ωB97M-V//ωB97X-D3(BJ) run on gas-phase protolysis Ir(acac)3 + CH3OH → Ir(CH3O)(acac)2 + Hacac, Hacac: acetylacetone (enol), acac: acetylacetonate finished: κ_Eck at 100 °C for the highest-lying TS = 1, κ_Eck at 200 °C for the highest-lying TS = 1, κ_Eck at 300 °C for the highest-lying TS = 1, κ_Eck at 400 °C for the highest-lying TS = 1
RPBE on rescaled r²SCAN geometries run on OsSi in Pm-3m, #221, free-standing wire, 0.48 nm across and running along [110],, 6 atoms per repeat, as Os3Si3 (remark: this method missed its lab check on elements' work functions; partly reconstructed from the ideal cut; counted from a Fermi level inside its gap) finished: WF = 4.43 eV
HSE06 ΔSCF on r²SCAN+rVV10 geometries run on hydroxylated α-Al2O3(0001), with 15.3 bridging OH per nm², N atom (in a molecule with no bond to the surface; bonded to 2 C and Si; accepting an H bond from O; one of 3 alike) of intact adsorbed SiH(NMe2)3, coverage 0.73 per nm² (remark: not checked against measurements) finished: N 1s core-level shift relative to N bonded to 2 C and Si in gas-phase SiH(NMe2)3 = -0.99 eV
RPBE on rescaled r²SCAN geometries run on Al2Pt in Fm-3m, #225, freestanding 1.88 nm (110) film, 9 atomic layers finished: N(E_F) = 0.428 states/(eV atom)
DFT-PBEsol run on cation-deficient wurtzite Zn0.67Mg0.33O with 2.08% of cation sites vacant to compensate Ce on 2.08% of cation sites, stress-free, one quasi-random Zn30Mg16CeO48 cell, lowest unconstrained path found for polarization reversal in 48 formula units (remark: not checked against measurements; its saddle is one of uniform reversal) finished: polarisation switching barrier = 53.6 meV per formula unit
DFT-r2SCAN run on Zn4SeS3 in P-43m, #215, Ir_Zn center, an ordered alloy finished: Bader charge of the Ir atom in charge state +2 = 0.55 e, Bader charge of the Ir atom in charge state 0 = 0.41 e, Bader charge of the Ir atom in charge state -1 = 0.16 e, Bader charge of the Ir atom in charge state -2 = -0.12 e
HSE06 on r²SCAN geometries run on non-crystalline In-Zn oxide of metal composition In:Zn = 5:1, Zn atom (bonded to 4 O; 3.07 Å from the defect) at an O vacancy (charge +2; the missing O was bonded to 2 In and 1 Zn; nearest metals Zn at 2.3 Å, In at 2.3 Å, In at 2.5 Å, Zn at 3.0 Å and Zn at 3.1 Å) (remark: such values missed their lab check; a learned potential made the glass) finished: ⁶⁷Zn quadrupole coupling constant (C_Q) = -19.4 MHz
DFT (LDA) run on non-polar orthorhombic (Pbcn) Hf0.5Zr0.5O2, clamped to the polar phase's (011) plane at +2% biaxial strain, in its own lowest orientation, one quasi-random Hf16Zr16O64 cell (remark: not checked against measurements) finished: pseudocubic lattice parameter, shortest axis = 4.842 Å, length of the middle pseudocubic axis = 5.302 Å, longest cell edge in the pseudocubic setting = 5.532 Å
DFT-HSE06 run on diamond (C), Al_C–Mg_C complex, in its lowest form at each charge finished: relaxation volume of the defect with charge -1, electron chemical potential at the VBM = 16.5 Å³, relaxation volume for q = -1, E_F at the CBM = 15.6 Å³, slope of defect formation energy vs. (001) biaxial tensile strain, charge state -1, Fermi level at VBM = -851 meV/%, strain derivative of the defect formation energy for uniaxial stress along [110] (tensile strain positive), charge state -1, E_F at the VBM, minimum over defect orientations = -583 meV/%, strain coefficient of the formation energy (tension positive) for uniaxial loading along [110] with free lateral relaxation, most positive over orientations, charge -1, Fermi level at E_V = -260 meV/%
DFT-r2SCAN run on zincblende InP in F-43m, #216, O_P–P_In complex, charge +1, C3v symmetry, local vibrational mode: the 2nd highest of 7 found about its light atoms, 2-fold degenerate (remark: further local modes may be missing) finished: harmonic vibrational wavenumber = 383 cm-1, harmonic vibrational frequency (64-site supercell, single k-point) = 383 cm-1
r²SCAN+rVV10 run on clean Ru(0001) surface, band of the W-F stretch of F bonded to Ru and W (mixed with the skeletal bend at W bonded to five F and three Ru; the lower in wavenumber of 2 such; one mode per cell) at the reacting site before the step WF5* → WF4* + F* (earlier: WF6 dissociates at its bond to F), 1.0 nm² cell (remark: such values missed their lab check in r2SCAN+rVV10) finished: ω_harm = 372 cm-1
DFT-r2SCAN run on Sc diffusion in bulk Rh (remark: this method missed its lab check) finished: Q = E_f + E_m (E_f = 0 if no defect must form) = 3.51 eV